Calculations on the TaTc(211) surface (Pm-3m) with r²SCAN+rVV10 yield a surface energy of 3.8 J/m².
With PBE, we obtain for the Li2PtSn(331) surface (F-43m) a surface energy of 0.8 J/m².
Calculations on the Au5Sn(0001) surface (P-62m) with r²SCAN yield a surface energy of 0.6 J/m².
Calculations on the BaP(100) surface (Fm-3m) with r²SCAN+rVV10 yield a surface energy of 0.4 J/m².
Calculations on the Bi2MgTiO6(01-15) surface (R3) with r²SCAN yield a surface energy of 0.9 J/m².
Calculations on the Os2ZrAl(210) surface (Fm-3m) with r²SCAN yield a surface energy of 2.5 J/m².
Calculations on the HfSeS(110) surface (F-43m) with r²SCAN+rVV10 yield a surface energy of 0.9 J/m².
With r²SCAN+rVV10, we obtain for the Rb2Zn3O4(001) surface (Ibam) (terminated at a different atomic plane) (remark: may be polar) a surface energy of 1.7 J/m².
Calculations on the CaAcTeI3(101) surface (P21/m) with r²SCAN+rVV10 yield a surface energy of 0.2 J/m².
Calculations on the Hf7N8(0001) surface (R-3m) with r²SCAN yield a surface energy of 0.3 J/m².
Calculations on the CaY2Cu3Si3(0001) surface (P-6m2) with r²SCAN yield a surface energy of 1.2 J/m².
With r²SCAN+rVV10, we obtain for the PbCdBr3(0001) surface (R-3) (remark: perhaps lowered by a distortion) a surface energy of 0.1 J/m².
Calculations on the (211) surface of B2 TiRu (Pm-3m) with r²SCAN+rVV10 yield a surface energy of 3.3 J/m².
With r²SCAN+rVV10, we obtain for the Sr2CuO2Br(0001) surface (R-3m) a surface energy of 0.6 J/m².
Calculations on the β-ZrNiH(111) surface (Cmcm) (spin-restricted) with r²SCAN+rVV10 yield a surface energy of 2.0 J/m².
With r²SCAN, we obtain for the LiPbF3(10-11) surface (R3m) (remark: may be polar) a surface energy of 0.7 J/m².
Calculations on the BaPt(10-12) surface (P63/mmc) with PBE yield a surface energy of 0.6 J/m².
With r²SCAN+rVV10, we obtain for the LaPdBi(001) surface (Pmmn) a surface energy of 0.6 J/m².
Calculations on the RbRaBaPt(0001) surface (P3m1) with r²SCAN+rVV10 yield a surface energy of 0.2 J/m².
Calculations on the (0001) surface of WSiO5 (P321) (another cut) with r²SCAN+rVV10 (remark: may be polar) yield a surface energy of 2.4 J/m².
Calculations on the Lu2AcCu3Si3(0001) surface (P-6m2) (terminated at a different atomic plane) with r²SCAN yield a surface energy of 1.5 J/m².
With r²SCAN+rVV10, we obtain for the Zn2OF2(0001) surface (P-3m1) a surface energy of 0.2 J/m².
Calculations on the ZrTiO2(0001) surface (P-6) with r²SCAN yield a surface energy of 2.2 J/m².
Calculations on the Sc6Pt8F3(100) surface (Pm-3m) with r²SCAN+rVV10 yield a surface energy of 0.2 J/m².
Calculations on the PbZrMo2S6(0001) surface (P63/m) with r²SCAN yield a surface energy of 0.3 J/m².
Calculations on the LaOBr(001) surface (P4/nmm) with r²SCAN+rVV10 yield a surface energy of 0.2 J/m².
With r²SCAN, we obtain for the Nb5SiSb2(110) surface (I4/mcm) a surface energy of 1.7 J/m².
Calculations on the La3Mg3Ni2Ag(11-21) surface (P-62m) (spin-restricted) with r²SCAN yield a surface energy of 0.9 J/m².
Calculations on the pre-perovskite PbTiO3(310) surface with r²SCAN+rVV10 yield a surface energy of 0.7 J/m².
With r²SCAN+rVV10, we obtain for the Ba2Pt(0001) surface (R-3m) a surface energy of 0.3 J/m².
With r²SCAN+rVV10, we obtain for the Pa3Al(110) surface (I4/mmm) a surface energy of 2.0 J/m².
With r²SCAN+rVV10, we obtain for the Tl3AlF6(20-1) surface (C2/m) a surface energy of 0.4 J/m².